Calculated properties

Pd6Al2P (space group P-62m) | r2SCAN | field gradient Vzz (Al): 1.99 ×10²¹ V/m² | field gradient's asymmetry (Al): 0.00 | quadrupole coupling size (Al): 7.06 MHz | highest NQR line (Al): 2.12 MHz | field gradient Vzz (P): -0.50 ×10²¹ V/m² | field gradient's asymmetry (P): 0.00